Simulation summary

r2SCAN+rVV10 predicts that the reaction Ga(CH3)2* + H* → GaCH3* + CH4(g) (elimination from an adsorbed fragment; the group's CH3 leaves with the other site's H, and its Ga atom bonds to that site) at two bonded surface atoms (Si-Ga(CH3)2 and Si-H) on otherwise H-terminated Si(110) (1.25 nm² cell) has a length of the new Ga-Si bond in the product of 2.39 Å.